Task: estimate the r2SCAN meta-GGA result for an O atom (bonded to 1 In, 1 Ga and 1 Zn; 3.29 Å from the defect) at an O vacancy holding two H (charge +2; as one H on metal and a hydroxyl; the missing O was bonded to 1 In, 1 Ga and 1 Zn; nearest metals In at 2.0 Å, Ga at 2.0 Å, Zn at 2.5 Å, Zn at 2.9 Å and Ga at 2.9 Å) in amorphous InGaZnO4 quenched at 3 K/ps (remark: such values missed their lab check; a learned potential made the glass; the sign means little, as η is near 1).
Answer: C_Q(¹⁷O) 3.42 MHz and electric field gradient asymmetry parameter 1